We ran DFT-PBEsol on ScZr2Al6 (space group P6/mmm) (remark: without LO-TO splitting) and found that its maximum zone-center phonon frequency (no LO-TO splitting) is 425 1/cm.

When germanium disulfide (GeS2) (space group Pna21) is calculated with DFT (r2SCAN) (remark: without LO-TO splitting), the maximum zone-center phonon frequency (no LO-TO splitting) is 420 1/cm.